Computed values

Within r2SCAN+rVV10 on rev-vdW-DF2 geometries, an ordered monolayer of the phosphonic acid C18H39O3P (R-PO(OH)2 → RPO3H* + ½ H2, R = octadecyl) on bare CoSi2(111), ending in a Si-Co-Si trilayer (remark: not checked against measurements; a small difference, which magnifies errors; at one density or more, a proton has passed between the heads, so the equation gives their average form; at one density or more, includes a rearrangement of the surface) is found to have a ΔE_rxn per additional molecule for a coverage change from 3.28 to 4.10 nm⁻² (exothermic if negative) of -5.2 eV.
Within ωB97M-V/SMD//B3LYP-D4, the oxidation of the Si–H bond in SiH3-H by ClO⁻ in water (3 further explicit waters, etchant at 1 mol/L, multistep oxidation) (remark: this method missed its lab check) is found to have a Gibbs energy change ΔG for forming the prereaction complex from the separated reactants at 25 °C of 36.8 kJ/mol, a ΔG(separated reactants → intermediate adduct) at 25 °C of 49.7 kJ/mol, a ΔG(TS2) relative to separated reactants at 25 °C, H–O forms, Si–H breaks and O–Cl breaks of 93.8 kJ/mol and a free energy of the product complex with respect to the isolated reactants at 25 °C of -377.0 kJ/mol.
An In atom (bonded to 5 O; 2.84 Å from the defect) at interstitial H (charge +1; as a hydroxyl; nearest metals In at 2.4 Å, In at 2.7 Å, In at 2.7 Å, In at 2.8 Å and In at 2.8 Å) in amorphous In2O3 was studied in r2SCAN (remark: not checked against measurements; a learned potential made the glass; without the cell's charged background, about 0.2 eV higher per unit of positive charge; with the core hole its sign may differ), where its In 1s XPS binding energy shift (initial-state approximation) referenced to the mean of all In sites in the defect-free film equals -0.27 eV and its initial-state In 1s core-level binding energy shift relative to the same atom in the defect-free structure equals 0.17 eV.
the reaction Al(N(CH3)2)3Cl* → Al(N(CH3)2)2Cl* + N(CH3)2* on Al/Cu-terminated η2-CuAl(001) (axes b < c < a) was studied in rev-vdW-DF2 (remark: DFT didn't follow the whole path), where its TS Al···N distance (bond cleavage) equals 2.03 Å, its transition-state imaginary-mode wavenumber with immobile slab atoms, sign dropped equals 35 cm^-1, its net charge on the adsorbate at the saddle point (Bader partitioning) equals -1.00 e and its E_ZPE(TS) − E_ZPE(IS) equals -0.07 eV.
An ordered monolayer of the phosphonic acid C10H6F17O3P (R-PO(OH)2 → RPO3H* + ½ H2, R = 1H,1H,2H,2H-perfluorodecyl) on bare NiAl(110) (3.46 molecules per nm², 2 per cell) was studied in optB88-vdW on rev-vdW-DF2 geometries (remark: not checked against measurements), where its per-molecule reaction energy ΔEr (from the uncoated surface and gaseous reactant, ΔEr < 0 favorable) equals -3.54 eV.
a single Au adatom on monolayer 1T-ZrS2 was studied in PBEsol (remark: the same calculation in r2SCAN+rVV10 missed its lab check on barriers), where its surface migration energy by the hopping mechanism, easiest direction equals 0.365 eV.
An H atom (neighbours Zn at 1.60 Å (which has 3 O), Zn at 1.89 Å (4 O); nearest O at 2.78 and 2.78 Å) at an O vacancy holding one H (charge 0; as H on metal; the missing O was bonded to 1 Ga and 2 Zn; nearest metals Zn at 1.7 Å, Ga at 1.8 Å, Zn at 2.1 Å, Zn at 3.1 Å and Zn at 3.2 Å) in amorphous In-Ga-Zn oxide (In:Ga:Zn = 1:1:4) was studied in HSE06 on r2SCAN geometries (remark: a learned potential made the glass; it may ionize in a larger cell; this form is never the stable one in HSE06), where its Ns↑ − Ns↓ in the atom's PAW sphere equals 0.035 electrons.
Within HSE06, Li on Ga's site next to Si on Ga's site in beta-Ga2O3 (C2/m) (in its lowest form at each charge) (remark: the supercell may bias an open shell's anisotropy; not checked against measurements) is found to have a Fermi level above EV at which the stable charge state changes between +1 and 0, for a hydrostatic volume change of -1.5% of 1.114 eV, a Fermi level above EV at which the stable charge state changes between +1 and 0, for a hydrostatic volume change of +1.5% of 1.130 eV, a defect level E(+1/0) − Ev, (001) biaxial strain of -2% of 1.102 eV, a defect level E(+1/0) − Ev, (001) biaxial strain of +2% of 1.036 eV, a Fermi level above EV at which the stable charge state changes between +1 and 0, at -1% strain under uniaxial stress along [100] of 1.127 eV and a Fermi level above EV at which the stable charge state changes between +1 and 0, at +1% strain under uniaxial stress along [100] of 1.115 eV.
substitutional Zn on a top-layer site of the ferromagnetic Ni(100) surface was studied in rev-vdW-DF2, where its h_Zn above the clean-surface top atomic plane equals 0.22 Å, its Zn offset from the lattice site equals 0.22 Å, its Zn–Ni NN distance equals 2.50 Å, its Bader charge of the zinc atom equals 0.23 e, its change in slab magnetic moment equals -1.5 μ_B and its largest shift in a host atom's position equals 0.03 Å.
P on Si's site with added H near the interface of SiO2 on Si(001) (model 3) (0.3 Å into the Si from interface 1) was studied in HISS (remark: one site in one model; not checked against measurements), where its binding energy with respect to atomic H (positive = exothermic binding), q = +1 → +1 equals 2.11 eV.
An O atom (bonded to 2 In and 2 Zn; 3.91 Å from the defect) at an O vacancy holding one H (charge +1; as H on metal; the missing O was bonded to 1 In and 2 Zn; nearest metals Zn at 1.7 Å, Zn at 1.9 Å, In at 2.2 Å, Zn at 3.3 Å and Zn at 3.5 Å) in amorphous oxide of In and Zn in the atomic ratio 1:1 was studied in HSE06 on r2SCAN geometries (remark: such values missed their lab check; a learned potential made the glass), where its nuclear quadrupole coupling constant C_Q of ¹⁷O equals -2.76 MHz.
diffusion of the pair of substitutional Cl and a vacancy on Ru sites along the Σ5 (310)[001] symmetric tilt grain boundary in CsCl-type RuAl was studied in RPBE (remark: not checked against measurements), where its [001] migration barrier equals 1.40 eV.
the gas-phase dissociative electron attachment e⁻ + Ti(OMe)4(OMe2) → Ti(OMe)3(OMe2) + OCH3⁻ was studied in r2SCAN-D4//ωB97X-D3(BJ) (remark: not checked against measurements), where its Eth (thermochemical, 0 K) equals 2.73 eV.
single Nb atom on freestanding 1H-MoTe2 monolayer with one Te vacancy in the top Te layer (where it lands from above, in a periodic sheet of 62 atoms) was studied in r2SCAN+rVV10, where its E_HOMO − E_vac (atom side) equals -4.41 eV and its lowest unoccupied eigenvalue aligned to the electrostatic vacuum potential on the atom's side equals -3.86 eV.
Pd at the Mo/TiN coincidence phase boundary, (110) plane of Mo against the N-terminated (111) plane of TiN (one solute atom per 0.98 nm², matched at 14:13 surface cells, rotated by 0.8°, TiN strained by 0.2% and -2.7%) was studied in PBEsol (remark: the same calculation in r2SCAN missed its lab check; an idealized interface, with no sites tried inside the TiN; the fracture surfaces are metastable), where its free-surface minus interface segregation energy per solute atom (Rice-Wang, negative = embrittling), with the solute on the Mo fracture surface equals -1.01 eV.
One triplet O2 molecule in TiSi2O6 (amorphous) (at one cell's lowest site, centred 3.11 Å from the nearest atom of the undisturbed glass, closest contact O to O 3.11 Å) was studied in r2SCAN+rVV10 (remark: not checked against measurements; a learned potential made the glass; the search can miss sites where the gas takes an electron or reacts), where its incorporation energy E_inc (free-gas reference, negative means bound) equals -0.34 eV and its ZPE term in the dissolution energy equals 0.02 eV.